## amorphous SiO$_2$ with a surface OH density of 4.1 nm⁻², surface O atom (bonded to Si, and to Hf of the adsorbate; 0.7 Å below the adsorbate-free surface's top heavy atom) beside reacted Hf(OEt)4 (split into C6H15HfO3 (on O) and C2H5O (on Si)), surface concentration Γ = 0.34 nm⁻²
HSE06 ΔSCF on r²SCAN+rVV10 geometries results
remark: its lab check passed, but had no case like this; one small patch, and a learned potential made the glass; the surface is metastable, as it has a lower form; other products may be lower
O 1s XPS binding energy referred to the vacuum level of the surface before adsorption and calibrated to a single measured peak: 536.15 eV
O 1s CLS relative to the substrate component: -2.02 eV